Simulation summary

compound; case; theory; remark; Zr 3d5/2 core ionization energy (relative to the vacuum level of the surface with no adsorbate, calibrated using one experimental peak) [eV]
bare monoclinic ZrO2(-111); "surface Zr atom (bonded to 6 O, and to N of the adsorbate; 0.8 Å below the adsorbate-free surface's top heavy atom; one of 2 alike) beside intact adsorbed Ta(NMe2)5, coverage 0.75 per nm²"; PBEsol ΔSCF on r2SCAN+rVV10 geometries; "its lab check passed, but had no case like this; partly dissociated, with a bond stretched by over 18%; its calibration, in a metal, may not carry over; less sure for a transition metal in a compound"; 186.25